compound, symmetry, system, theory, result
Ti2PbO6, C2/m, oxygen self-interstitial, r2SCAN with HSE06 band edges, transition level above valence band (+4/+3) 0.48 eV
IrNiY2Si4, Amm2, -, r2SCAN, quadrupole coupling size (Ir) 64.2 MHz; highest NQR line (Ir) 34.5 MHz
Sr2GeSe2S2, Ama2, -, r2SCAN+rVV10, rms displacement along one axis at 0 K (Sr) 0.047 Å; rms displacement along one axis at 0 K (Ge) 0.041 Å; rms displacement along one axis at 0 K (Se) 0.046 Å; rms displacement along one axis at 0 K (S) 0.054 Å
AgBaAs, P6_3/mmc, -, HSE06+SOC, "undoped Seebeck coefficient (a, 300 K) 84 μV/K"